DFT results

4H-SiC in P63mc, vacancy of Si next to interstitial F, 4H polytype, charge -2, spin 1/2, on the quasi-cubic site of Si, about Cs symmetry, nucleus: C with 3 Si at 1.82 to 1.83 Å, with the most spin by HSE06 hybrid DFT -> carbon-13 contact hyperfine coupling 94.9 MHz, ¹³C anisotropic hyperfine parameter b (A∥ = a + 2b) 61.0 MHz, N↑ − N↓ in the atom's Voronoi cell 0.669 electrons, atomic s spin population ρs (PAW sphere) 0.025 electrons, local p-channel spin population (PAW-sphere projection) 0.345 electrons